Calculated properties

crystal & system & functional & remark & net growth per cycle of silicon at a deposition temperature of 400 °C [atoms/nm²] & net growth per cycle of titanium at a deposition temperature of 400 °C [atoms/nm²] \\
\hline
thermal ALD of TiSi2 on Si/Ti-terminated C54-TiSi2(131) (axes a < b < c) from TiCpCl3, then Si2H6 & doses: 10 Pa for 2 s then 100 Pa for 10 s, with 5 s purges & a mean-field microkinetic model on RPBE//rev-vdW-DF2 (worse than guessing on published processes) & this model missed its lab check; the model has no sink for the precursor's carbon, so any that stays limits growth; saturation is unsure, as dense layers rebuild the surface; no growth of TiSi2, with solid C favoured; that may be false, as this functional puts deposition too far uphill & 0.00 & 0.00 \\